Calculated properties

With DFT (r2SCAN), we obtain for Pt2B (Pnnm) a DOS near E_F (about ±0.2 eV) of 0.206 states/eV per atom.
Calculations on Ag5Cu4 (P-3m1) with r2SCAN+SOC yield a DOS near E_F (about ±0.2 eV) of 0.269 states/eV per atom.
With DFT-PBEsol, we obtain for MgZnGa (P-6m2) a DOS near E_F (about ±0.2 eV) of 0.321 states/eV per atom, a mean magnitude of the group velocity on the Fermi surface of 11.77 10⁵ m/s, a Voigt–Reuss–Hill shear modulus of 20.32 GPa, a VRH Young's modulus of 54.83 GPa, an elastic tensor component C11 of 109.6 GPa and an elastic tensor component C12 of 57.89 GPa.
Calculations on the (110) facet of V3Cr5 (P4/mmm) (film 4.0 angstroms in thickness) with DFT-PBEsol yield a DOS near E_F (about ±0.2 eV) of 1.792 states/eV per atom.
With r2SCAN+rVV10, we obtain for the (10-11) surface of Mn3Ga4 (R-3m) (7.1 Å film) a DOS near E_F (about ±0.2 eV) of 0.473 states/eV per atom, a spin polarization near the Fermi level of -25.81 % and a largest atomic spin magnetic moment of 3.825 Bohr magnetons.
With DFT (LDA), we obtain for the (010) facet of Mg2ZrIr3 (Cmmm) (film 13.4 angstroms in thickness) a DOS near E_F (about ±0.2 eV) of 0.540 states/eV per atom.
Calculations on V5Cr3 (P4/mmm) with DFT (r2SCAN) yield a DOS near E_F (about ±0.2 eV) of 1.181 states/eV per atom.
Calculations on a film, in (100) orientation, of ScFeSi (slab thickness of about 10 Å, indexed in the ordered cell, Fe atoms nearest the surface replaced with Ni) with SOGGA yield a DOS near E_F (about ±0.2 eV) of 0.592 states/eV per atom, a spin polarization near the Fermi level of -6.85 % and a largest atomic spin magnetic moment of 0.500 Bohr magnetons.
Calculations on a (010) film of V3W3Cr2 (about 8 Å thick ({110} on the underlying tetragonal axes), with Nb for the outermost V) with hybrid DFT (HSE06) yield a DOS near E_F (about ±0.2 eV) of 0.593 states/eV per atom.
Calculations on a film, in (110) orientation, of MgZrZn2 (≈9 Å thick, Mg → Li substitution at the outermost Mg sites) with HISS yield a DOS near E_F (about ±0.2 eV) of 0.456 states/eV per atom.
Calculations on the (001) facet of VB3 (C2/m) (film 5.5 angstroms in thickness) with r2SCAN+rVV10 yield a DOS near E_F (about ±0.2 eV) of 0.167 states/eV per atom.
Calculations on the (100) facet of SrCuGaN (P4/nmm) (film 3.7 angstroms in thickness) with DFT-PBEsol (remark: doubtful) yield a DOS near E_F (about ±0.2 eV) of 0.313 states/eV per atom.
With r2SCAN+D3(BJ)-ATM, we obtain for the (001) surface of Nb4InTe4Se4 (F-43m) (11.0 Å film) a DOS near E_F (about ±0.2 eV) of 0.419 states/eV per atom.
With SG4, we obtain for the (100) facet of IrCu3 (P4/nmm) (film 4.0 angstroms in thickness) a DOS near E_F (about ±0.2 eV) of 0.675 states/eV per atom.
Calculations on RhPdZnGa (F-43m) with vdW-DF3-opt1 yield a DOS near E_F (about ±0.2 eV) of 0.477 states/eV per atom and a mean magnitude of the group velocity on the Fermi surface of 5.073 10⁵ m/s.
With r2SCAN+rVV10+SOC, we obtain for the (100) facet of YPd2Au8 (C2/m) (film 7.2 angstroms in thickness) (remark: doubtful) a DOS near E_F (about ±0.2 eV) of 0.403 states/eV per atom.
With HISS, we obtain for Zr4Ag (I4/mmm) a DOS near E_F (about ±0.2 eV) of 0.692 states/eV per atom.
With DFT (r2SCAN), we obtain for Ru2CuAl6 (C2/m) a DOS near E_F (about ±0.2 eV) of 0.188 states/eV per atom.
With r2SCAN+rVV10, we obtain for the (001) facet of YbNi4As2 (P42/mnm) (film 9.2 angstroms in thickness) a DOS near E_F (about ±0.2 eV) of 1.257 states/eV per atom.
With DFT (r2SCAN), we obtain for the (10-10) facet of La2PdAl6 (P-3m1) (film 15.7 angstroms in thickness) a DOS near E_F (about ±0.2 eV) of 0.537 states/eV per atom.
With N12, we obtain for the (11-20) facet of Ti3Ru4Zn (R-3m) (film 10.7 angstroms in thickness) a DOS near E_F (about ±0.2 eV) of 0.680 states/eV per atom.
Calculations on the (100) facet of ZrIn2Al (I4/mmm) (film 4.1 angstroms in thickness) with SCAN+rVV10 (remark: doubtful) yield a DOS near E_F (about ±0.2 eV) of 0.687 states/eV per atom.
Calculations on the (10-10) surface of Sc3AgAl3Ge2 (P-62m) (17.5 Å film) with r2SCAN+D3(BJ) yield a DOS near E_F (about ±0.2 eV) of 0.457 states/eV per atom.
With hybrid DFT (HSE06), we obtain for the (10-10) facet of Ti2ZnAl3 (P63/mmc) (film 4.4 angstroms in thickness) a DOS near E_F (about ±0.2 eV) of 0.431 states/eV per atom.
Calculations on Sc3CoCu2 (P4/mmm) with DFT (r2SCAN) yield a DOS near E_F (about ±0.2 eV) of 0.617 states/eV per atom, a spin polarization near the Fermi level of 11.52 % and a largest atomic spin magnetic moment of 1.264 Bohr magnetons.
With DFT (r2SCAN), we obtain for the (010) facet of Ti5V3C2N2 (Cm) (film 3.4 angstroms in thickness) a DOS near E_F (about ±0.2 eV) of 0.889 states/eV per atom.
With hybrid DFT (HSE06), we obtain for a film, in (110) orientation, of MgScZr2 (~9 Å thick) a DOS near E_F (about ±0.2 eV) of 1.058 states/eV per atom.
With r2SCAN+D3(BJ)-ATM, we obtain for the (110) facet of Ti8Ta (I4/mmm) (film 12.2 angstroms in thickness) a DOS near E_F (about ±0.2 eV) of 1.886 states/eV per atom.
With DFT (r2SCAN), we obtain for the (110) facet of Y3Cu2 (Cmmm) (film 8.5 angstroms in thickness) a DOS near E_F (about ±0.2 eV) of 1.116 states/eV per atom.
With DFT-PBEsol, we obtain for the (010) facet of Mg2La3Pt2AuIn (Amm2) (film 6.6 angstroms in thickness) a DOS near E_F (about ±0.2 eV) of 0.773 states/eV per atom.
With HISS, we obtain for the (010) facet of MgPdF4 (Cmmm) (film 13.3 angstroms in thickness) a DOS near E_F (about ±0.2 eV) of 0.277 states/eV per atom.
Calculations on the (10-10) facet of Zr3RhNi2Ga3 (P-62m) (film 6.0 angstroms in thickness) with r2SCAN+rVV10 yield a DOS near E_F (about ±0.2 eV) of 1.097 states/eV per atom.